1. Li3Sr2Bi [R-3m], (10-17) surface: r²SCAN+rVV10 work function Φ 2.8 eV
2. MgRe2N4 [P-3m1]: hybrid DFT (HSE06) computed bandgap 0.0 eV
3. Sr2ZnUO6 [P21/c]: DFT (r2SCAN) incompressibility 127 GPa
4. Ti8CdB14Sb [P-3m1]: DFT (r2SCAN) magnetic moment per atom 0.0 μB per atom
5. NiZn3 [Cm]: DFT (r2SCAN) heat of formation -0.2 eV/atom
6. Sm4Re3Al5 [Amm2], (010) surface: DFT (r2SCAN) work function Φ 3.6 eV
7. Li2Mo3Se4 [P1], neutral missing Se atom (v_Se): DFT (r2SCAN) net moment change per monovacancy (ΔM_vac) 0.00 μB
8. LiNbO3-type MgTiO3 [R3c]: hybrid DFT (HSE06) computed minimum vertical gap between the valence and conduction bands 5.31 eV; vs measured: MgTiO3 (R-3): band gap = 3.7 eV (298 K)
9. Er9Zr2Co2Ni6Bi11 [C2]: r²SCAN+rVV10 ρ_calc 10.78 g cm⁻³, E_hull (compound itself excluded from the hull) 44 meV atom⁻¹, DOS at the Fermi level 0.07 per eV per atom
10. Cu2CdGeTeS3 [Cm]: hybrid DFT (HSE06) computed minimum vertical gap between the valence and conduction bands 1.24 eV, computed energy gap including spin-orbit interaction 1.19 eV
11. LaSc(BO3)2 [P-1], (112) surface, against: SiC: band alignment (HSE06, as a correction to r²SCAN) (remark: about 1.0 eV more on a face of like energy) HSE06 limiting barrier height for carriers from cubic SiC at the most stable facet 1.20 eV
12. ordered In0.5Al0.5Cl2 [P2_1/c], (011) surface: DFT (r2SCAN) specific surface energy 0.1 J m⁻²
13. Hf9Si8N16 [C2/m]: DFT (PBEsol) magnetic moment per atom 0.0 μB per atom
14. CrCo7As24 [R-3]: DFT (r2SCAN) (remark: the magnetic order is undecided) maximum local magnetic moment 2.59 μB, spontaneous magnetization 0.06 T, min(E_non-FM) − EFM -1 meV per magnetic atom
15. IrAsS [Pca2_1]: r²SCAN, without spin-orbit coupling, at 300 K electron effective mass for density of states calculations 0.66 m₀, density of states effective mass of holes mdh 3.07 m₀
16. HfZrFe4Si2 [P4/mmm], (111) surface, no spin: DFT (PBEsol) specific surface energy 2.8 J m⁻²
17. AuReO4 [Cmcm]: DFT (r2SCAN) incompressibility 15 GPa
18. BaHf6N8 [P-31m], (0001) surface: DFT (r2SCAN) ionisation energy 1.5 eV
19. BaPtAs [P-6m2]: DFT (r2SCAN) cell volume per atom 26 Å³ per atom
20. RbCr3O5 [P2_1/m], (10-1) surface: DFT (r2SCAN) (remark: on (10−1), next to Cr and O) r2SCAN activation energy for H2 dissociation from the gas phase 0.5 eV, r2SCAN H2* dissociation barrier 0.70 eV, r²SCAN transition state energy for dissociative chemisorption of H2 0.50 eV, H2 dissociated-state energy with the fragments next to each other (r2SCAN meta-GGA) -0.03 eV
21. GdVAs30Te16Se32 [Cm]: r²SCAN+rVV10 (remark: the magnetic order is undecided) maximum local magnetic moment 7.01 μB, spontaneous magnetization 0.03 T, min(E_non-FM) − EFM 0.0 meV per magnetic atom
22. Na2Th8(CN2)5N8 [R-3m], (0001) surface: G₀W₀@r²SCAN, with the vacuum from r²SCAN G0W0 ionization potential of the most stable surface 2.62 eV, EA (G0W0) -0.43 eV
23. LaCo2Al9 [P6/mmm], elements: metals: DFT (PBEsol) energy cost of the most favourable interchange of two atoms of different species 3.19 eV
24. Mg11Zn4ScS16 [I4/mmm], (310) surface: DFT (r2SCAN) specific surface energy 0.6 J m⁻²